DFT results

- amorphous In-Ga-Zn oxide (In:Ga:Zn = 5:1:6), O atom (of those within 4 Å) whose 1s level changes most at an O vacancy (charge +2): r2SCAN ΔSCF (remark: not checked against measurements; a learned potential made the glass; some sites aren't minima in HSE06; some sites include a lasting rearrangement of the glass) O 1s ΔBE spread (1σ over 16 sites) 0.50 eV